| Compound | Space group | Case | Functional | Surface energy [J/m2] |
|---|---|---|---|---|
| orthorhombic Ni2YTlO7 | Imma | (100)-oriented surface, no spin | r²SCAN+U | 1.6 |
| tetragonal Ga2Cu2Ba | I4/mmm | (112)-oriented surface | r²SCAN | 0.8 |
| MgCu2Sn | P63/mmc | (10-12) surface | r²SCAN | 0.8 |
| triclinic RuAsSe | P-1 | (010)-oriented surface | r²SCAN+rVV10 | 1.5 |